First-principles data

YSb (100) grown on Y3Al5O12 (100) by r2SCAN+rVV10 -> d_min (film–substrate) 2.09 angstrom, interface dipole 0.821 eV
MnIr (110) grown on BiGaO3 (001) by r2SCAN+rVV10 (remark: this method failed a lab check: work of separation) -> interfacial work of separation 1.71 J/m2
orthorhombic BaTiO3 (010)/Ba2In2O5 (100) interface by r2SCAN+rVV10 with HSE06 band edges -> band offset VBM(BaTiO3) − VBM(Ba2In2O5) -1.78 eV, band offset CBM(BaTiO3) − CBM(Ba2In2O5) -0.443 eV
InTe (111) grown on WC (10-11) by r2SCAN+rVV10 -> interfacial work of separation 1.81 J/m2, d_min (film–substrate) 2.68 angstrom, contact potential difference Φ(InTe) − Φ(WC) 0.783 eV
Fd-3m Si(100) on I41/a BaWO4(001) by r2SCAN+rVV10 with HSE06 band edges -> band offset VBM(Si) − VBM(BaWO4) 4.31 eV, band offset CBM(Si) − CBM(BaWO4) -0.788 eV
CoGa (110) grown on bcc W (110) by r2SCAN+rVV10 -> interfacial work of separation 4.56 J/m2, d_min (film–substrate) 2.57 angstrom, contact potential difference Φ(CoGa) − Φ(W) -0.0158 eV
Pnma NdGaO3(110) on Pnnm FeP2(010) by r2SCAN+rVV10 -> interfacial work of separation 1.60 J/m2, d_min (film–substrate) 1.58 angstrom, interface dipole -1.32 eV
TaN (10-10) (P-62m) grown on ScAs (100), coincidence cell 2 by r2SCAN+rVV10 -> d_min (film–substrate) 2.15 angstrom
BaCdS2 in #62 by r2SCAN+rVV10 -> shear modulus μ 23 GPa, E 60 GPa
Nb (110)–PtTe2 monolayer interface by r2SCAN+rVV10 with HSE06 band edges (remark: the sheet didn't stay whole; this method failed a lab check: a barrier's change between two contacts, against spectra) -> E_c − E_F at the interface 1.04 eV, E_F − E_v at the interface -0.384 eV
MoN (10-10) grown on bcc W (110), coincidence cell 2 by r2SCAN+rVV10 -> interfacial work of separation 4.88 J/m2, d_min (film–substrate) 1.97 angstrom, contact potential difference Φ(MoN) − Φ(W) -0.327 eV
2D heterostructure BiOBr/ZrS2 by r2SCAN+rVV10 with HSE06 band edges (remark: this method failed a lab check: barrier for holes) -> band offset VBM(ZrS2) − VBM(BiOBr) 0.924 eV
ZrN (100)–PbI2 monolayer interface by r2SCAN+rVV10 with HSE06 band edges (remark: the sheet didn't stay whole; this method failed a lab check: a barrier's change between two contacts, against spectra) -> E_F − E_v at the interface 1.28 eV
LiTa3O8 (010) grown on AlN (10-10) by r2SCAN+rVV10 -> interfacial work of separation 2.58 J/m2, d_min (film–substrate) 1.83 angstrom, interface dipole -0.330 eV
cubic ZrO2 (110)/Cs2S (100) interface by r2SCAN+rVV10 with HSE06 band edges -> band offset VBM(ZrO2) − VBM(Cs2S) -2.14 eV, band offset CBM(ZrO2) − CBM(Cs2S) -0.358 eV
Ba3P4 (110) grown on tetragonal GeO2 (110) by r2SCAN+rVV10 -> interfacial work of separation 1.07 J/m2, d_min (film–substrate) 2.58 angstrom, interface dipole -2.33 eV
Fm-3m Al(100) on Fm-3m HoTe(100) by r2SCAN+rVV10 -> interfacial work of separation 1.22 J/m2, d_min (film–substrate) 2.93 angstrom, contact potential difference Φ(Al) − Φ(HoTe) 1.06 eV
SrMg (111) grown on Au (111) by r2SCAN+rVV10 -> interfacial work of separation 2.44 J/m2, d_min (film–substrate) 2.64 angstrom, contact potential difference Φ(SrMg) − Φ(Au) -2.15 eV
Ta2O5 (100) covered by Bi (0001) by r2SCAN+rVV10 (remark: this method failed a lab check: a work of adhesion's change between two substrates) -> interfacial work of separation 0.330 J/m2, min(W_sep, 2γ_metal) 0.331 J/m2, θ_c 86.4 deg
Pm-3m BaNbO3(100) on Pnnm CaCl2(010) by r2SCAN+rVV10 (remark: this method failed a lab check: work of separation) -> interfacial work of separation 0.976 J/m2
cubic GeTe (110) grown on CuInO2 (01-12) by r2SCAN+rVV10 -> interfacial work of separation 0.778 J/m2, d_min (film–substrate) 2.01 angstrom, interface dipole 0.340 eV
SnF3 (100) grown on LiBr (100) by r2SCAN+rVV10 -> interfacial work of separation 0.371 J/m2, d_min (film–substrate) 1.96 angstrom, interface dipole -0.214 eV
Sb2Te3 (0001)/Si (111) interface by r2SCAN+rVV10 with HSE06 band edges -> band offset VBM(Sb2Te3) − VBM(Si) 0.223 eV, band offset CBM(Sb2Te3) − CBM(Si) -0.681 eV
Pb3O4 (100) grown on SrTiO3 (110) by r2SCAN+rVV10 -> interfacial work of separation 1.07 J/m2, d_min (film–substrate) 1.97 angstrom, interface dipole 0.0904 eV
Ca4Sb2O (001) grown on Si (100), coincidence cell 2 by r2SCAN+rVV10 -> interfacial work of separation 0.983 J/m2, d_min (film–substrate) 2.67 angstrom, interface dipole -1.63 eV
MnF2 (101)/FeF2 (101) interface, coincidence cell 2 by r2SCAN+rVV10 with HSE06 band edges -> band offset VBM(MnF2) − VBM(FeF2) -1.19 eV, band offset CBM(MnF2) − CBM(FeF2) -0.0830 eV
Al (110) grown on LaYO3 (100), coincidence cell 2 by r2SCAN+rVV10 (remark: this method failed a lab check: work of separation) -> interfacial work of separation 1.32 J/m2
Yb–Ge (110) interface by r2SCAN with HSE06 band edges -> E_c − E_F at the interface 0.506 eV, E_F − E_v at the interface 0.147 eV
Ga0.1875Al0.8125N/Al0.9375In0.0625N heterostructure on AlN(10−10) by HSE06 with spin–orbit coupling -> band offset CBM(In0.0625Al0.9375N) − CBM(Al0.8125Ga0.1875N) -0.115 eV, calculated band gap of Ga0.1875Al0.8125N 5.14 eV, calculated band gap of Al0.9375In0.0625N 5.04 eV
Ag2Cr2O7 in #2 by r2SCAN+rVV10 -> E_form -1.40 eV/atom [lab value: formation enthalpy -1218 kJ/mol (298 K)]
Ge0.90625Si0.09375/Hg0.1875Zn0.8125S0.6875Se0.125Te0.1875 heterostructure on GaAs(110) by HSE06 with spin–orbit coupling -> band offset VBM(Si0.09375Ge0.90625) − VBM(Hg0.1875Zn0.8125S0.6875Se0.125Te0.1875) 1.33 eV, calculated band gap of Ge0.90625Si0.09375 0.745 eV, calculated band gap of Hg0.1875Zn0.8125S0.6875Se0.125Te0.1875 1.84 eV
AlB2-type ZrB2, species: Al, start: crystal by DFT (r2SCAN) -> energy liberated by reaction with solid Al 0.00 eV per Al atom, mass of Al taken up in step 1 relative to initial sample mass 0.0 %